formula & system & theory & remark & lower limit of log10 of the uptake rate on oxidised W over that on SiO$_{2}$ at 250 °C & upper limit of log10 of the uptake rate on oxidised W over that on SiO$_{2}$ at 250 °C \\
\hline
W native oxide (a-WO$_{3}$ model, OH coverage 4.1 nm⁻²) versus a-SiO$_{2}$ (OH coverage 4.1 nm⁻²) & initial uptake of tricarbonyl(trimethylenemethane)ruthenium after the inhibitor (dimethylamino)trimethylsilane (100 Pa; a layer with a one-molecule gap in each cell wherever it stays), precursor at 10 Pa & transition-state theory on r²SCAN+rVV10 (no better than guessing on published processes) & this method missed its lab check on sticking probabilities; first steps on ideal surfaces, not a film's selectivity; one patch of a glass that a learned potential made; the limits are for a further step that takes 1 s or no time; the reference surface relaxed to a lower form; the slab has a lower form; this approach missed its lab check on selectivity; uptake on SiO2 is rough; uptake on oxidised W is rough & 1.6 & 3.4 \\